Simulation summary

Mo2RuTi (Immm), on the lattice of TiV2Ru by DFT-PBEsol -> resistivity at 300 K 8.1 μΩ cm